Simulation summary

Calculations on Fr2MnBr5 (I4mm) with r2SCAN+U+rVV10 shifted to the HSE06 gap yield a real part of the refractive index at 589 nm with the electric field perpendicular to c of 1.88 and an index of refraction along c at a wavelength of 589 nm of 1.55.